We ran RPBE on the (001) intermetallic Mg2Rh2Al surface [I4/mmm] (remark: on (001), nearest to Mg and Rh) and found that its final-state energy E_FS for H2 dissociation (adjacent fragments, RPBE) is 0.21 eV.
When the (001) surface of iron aluminum silicide (Fe2AlSi3) [P4/nmm] is calculated with RPBE (remark: on (001), nearest to Al and Si), the final-state energy E_FS for H2 dissociation (adjacent fragments, RPBE) is -1.11 eV.
We ran RPBE on the (010) surface of praseodymium platinum phosphide (Pr3PtP2) [Cmcm] (remark: on the Pr side of (010), nearest to Pt) and found that its final-state energy E_FS for H2 dissociation (adjacent fragments, RPBE) is -0.61 eV.